{"compound": "Ti3W2O12", "space_group": "Pbcn", "system": "potassium interstitial (K_i)", "method": "r²SCAN, against HSE06's band edges", "remark": "with a trapped carrier that spread in a larger cell", "defect's donor level, below the conduction-band bottom [eV]": 0.31, "defect's deepest level, from the nearer band edge [eV]": 0.31}
{"compound": "m-HfO2", "system": "arsenic interstitial (As_i)", "method": "r²SCAN, against HSE06's band edges", "defect's donor level, below the conduction-band bottom [eV]": 1.49, "defect's acceptor level, above the valence-band top [eV]": 4.19, "defect's deepest level, from the nearer band edge [eV]": 2.43}
{"compound": "SrO2", "space_group": "I4/mmm", "system": "nitrogen incorporated on the oxygen sublattice (N_O)", "method": "r²SCAN, against HSE06's band edges", "defect's donor level, below the conduction-band bottom [eV]": 3.50, "defect's deepest level, from the nearer band edge [eV]": 1.89, "defect's acceptor level, above the valence-band top [eV]": 2.79, "defect's classical barrier to capture [eV]": 0.40, "peak energy of the acceptor's emission [eV]": 1.46}
{"compound": "Zr2TiO6", "space_group": "P4_2/mnm", "system": "gallium incorporated on the titanium sublattice (Ga_Ti)", "method": "r²SCAN, against HSE06's band edges", "defect's donor level, below the conduction-band bottom [eV]": 4.02, "defect's acceptor level, above the valence-band top [eV]": 0.36, "defect's deepest level, from the nearer band edge [eV]": 0.36}
{"compound": "Cd3Te2S", "space_group": "P3m1", "system": "chlorine incorporated on the sulfur sublattice (Cl_S)", "method": "a hydrogen-like model (on r²SCAN+rVV10's band mass)", "remark": "a hydrogen-like estimate", "defect's donor level, below the conduction-band bottom [eV]": 0.02, "defect's deepest level, from the nearer band edge [eV]": 0.02}
{"compound": "orthorhombic Zr3N4", "system": "thallium incorporated on the zirconium sublattice (Tl_Zr)", "method": "r²SCAN, against HSE06's band edges", "defect's donor level, below the conduction-band bottom [eV]": 1.64, "defect's acceptor level, above the valence-band top [eV]": 0.34, "defect's deepest level, from the nearer band edge [eV]": 0.34}
{"compound": "n = 3 Ruddlesden–Popper Sr4Ti3O10", "system": "lead incorporated on the titanium sublattice (Pb_Ti)", "method": "r²SCAN, against HSE06's band edges", "defect's donor level, below the conduction-band bottom [eV]": 2.96, "defect's deepest level, from the nearer band edge [eV]": 0.40}
{"compound": "post-perovskite MgGeO3", "space_group": "Cmcm", "system": "phosphorus interstitial (P_i)", "method": "r²SCAN, against HSE06's band edges", "defect's donor level, below the conduction-band bottom [eV]": 1.24, "defect's deepest level, from the nearer band edge [eV]": 2.17}
{"compound": "HgGaSbTe", "space_group": "R3m", "system": "lithium interstitial (Li_i)", "method": "a hydrogen-like model (on r²SCAN+rVV10's band mass)", "remark": "a hydrogen-like estimate", "defect's donor level, below the conduction-band bottom [eV]": 0.00, "defect's deepest level, from the nearer band edge [eV]": 0.00}
{"compound": "Nb2MoO8", "space_group": "P1", "system": "Ti on Nb's site", "method": "r²SCAN, against HSE06's band edges", "defect's donor level, below the conduction-band bottom [eV]": 2.11, "defect's acceptor level, above the valence-band top [eV]": 1.19, "defect's deepest level, from the nearer band edge [eV]": 1.19, "peak of the defect's emission [eV]": 1.32, "defect's classical barrier to capture [eV]": 0.40}
{"compound": "Al2HfO5", "space_group": "Cmcm", "system": "beryllium incorporated on the aluminum sublattice (Be_Al)", "method": "r²SCAN, against HSE06's band edges", "defect's donor level, below the conduction-band bottom [eV]": 5.25, "defect's acceptor level, above the valence-band top [eV]": 1.56, "defect's deepest level, from the nearer band edge [eV]": 1.56}
{"compound": "Mg2CdZn2Te5", "space_group": "I-4m2", "system": "indium incorporated on the magnesium sublattice (In_Mg)", "method": "r²SCAN+rVV10, against HSE06's band edges", "defect's donor level, below the conduction-band bottom [eV]": 0.57, "defect's deepest level, from the nearer band edge [eV]": 0.57}
{"compound": "tetragonal SiS2", "space_group": "I-42d", "system": "Mn on Si's site", "method": "r²SCAN, against HSE06's band edges", "defect's donor level, below the conduction-band bottom [eV]": 3.41, "defect's acceptor level, above the valence-band top [eV]": 1.56, "defect's deepest level, from the nearer band edge [eV]": 1.56}
{"compound": "ordered Mg0.2Hg0.8S", "space_group": "I-4m2", "system": "aluminum interstitial (Al_i)", "method": "a hydrogen-like model (on r²SCAN+rVV10's band mass)", "remark": "a hydrogen-like estimate", "defect's donor level, below the conduction-band bottom [eV]": 0.01, "defect's deepest level, from the nearer band edge [eV]": 0.05}
{"compound": "pre-perovskite PbTiO3", "space_group": "I4/m", "system": "molybdenum incorporated on the titanium sublattice (Mo_Ti)", "method": "r²SCAN, against HSE06's band edges", "defect's donor level, below the conduction-band bottom [eV]": 0.76, "defect's deepest level, from the nearer band edge [eV]": 1.24}
{"compound": "ordered Ga0.75Al0.25N", "space_group": "Cm", "system": "iron incorporated on the gallium sublattice (Fe_Ga)", "method": "r²SCAN, against HSE06's band edges", "defect's donor level, below the conduction-band bottom [eV]": 3.05, "defect's acceptor level, above the valence-band top [eV]": 3.23, "defect's deepest level, from the nearer band edge [eV]": 0.68}